Simulation summary

r2SCAN+rVV10 gives RbReO2Cl4 in P1, No. 1 (ISPIN = 1) a density of 3.78 g/cm³ and a cohesive energy of 3.92 eV/atom.
r²SCAN predicts that molybdenum triboride (MoB3) in R-3m, No. 166 has a volume of 8.5 Å³ per atom.
GGA-PBEsol predicts that scandium monosulfide (ScS) in P6_3/mmc, No. 194 has a formation energy of -1.94 eV per atom. Experiment gives ScS (NaCl type, Fm-3m) a formation enthalpy of -2.14 eV/atom (298 K).
r2SCAN+rVV10 predicts that (H3O)UVO6 in P21/c has a formation energy of -2.20 eV per atom.
HSE gives the cesium barium iodide CsBaI3 in P4/nmm, No. 129 a theoretical least direct gap of 4.47 eV.
r²SCAN gives h-yttrium indium oxide a shear modulus of 64 GPa and a Young's modulus of 170 GPa.
HSE predicts that the potassium lanthanum hafnium oxide KLaHf2O6 in Cm, No. 8 has a theoretical least direct gap of 5.72 eV.
HSE gives KTlWO4 in C2/m a theoretical least direct gap of 5.24 eV and a theoretical band gap with spin-orbit coupling of 4.85 eV.